osmium monosilicide (OsSi) [Pm-3m, #221], freestanding [100]-oriented nanowire, 1.15 nm in diameter,, periodic Os12Si12 cell of 24 atoms, current parallel to the wire, at 300 K by r2SCAN meta-GGA (remark: not checked against measurements; magnetic here, unlike the bulk, perhaps spuriously; another spin state competes; another spin state is nearly tied, and may conduct very differently) → ballistic conductance for a Fermi level shift of -0.2 eV 10.1 G₀, ballistic conductance for a Fermi level shift of -0.1 eV 10.7 G₀, ballistic conductance for a Fermi level shift of +0.1 eV 10.7 G₀, ballistic conductance for a Fermi level shift of +0.2 eV 10.6 G₀